Simulation summary

[LDA] orthorhombic Ge2PBr (Pmn2_1, orthorhombic), two-dimensional (2D) nanosheet, 2-layer: ionization potential (IP) = 5.72 eV
[PBEsol] rhombohedral InCu3O2 (0001) surface (R-3m, rhombohedral), 13.0 Å thin film: ionization potential (IP) = 4.36 eV